DFT results

GGA-PBE run on trigonal B₂NP (P3m1) finished: bulk modulus B_0 = 214 GPa
GGA-PBEsol run on tetragonal Cs₂SnBr₄Cl₂ (I4/mmm) finished: bulk modulus B_0 = 11 GPa
r²SCAN run on W (Im-3m) finished: bulk modulus B_0 = 330 GPa [lab value: bulk modulus = 323.2 GPa (bcc)]
PET-OMat-S (machine-learned potential) run on Ta2ZrN3 (P-6m2) finished: bulk modulus B_0 = 275 GPa
PET-MAD-S 1.6 (machine-learned potential) run on cubic Zn₄SO₇ (F4̄3m) finished: bulk modulus B_0 = 142 GPa
EAM (force field) run on tetragonal ZrTaCu₂ (P4mm) finished: bulk modulus B_0 = 134 GPa
GGA-PBEsol run on B2 MgLa (Pm3̄m) finished: bulk modulus B_0 = 37 GPa
PET-OMAD-S (machine-learned potential) run on hexagonal Ti₂Al₃C₄ (P6₃/mmc) finished: bulk modulus B_0 = 198 GPa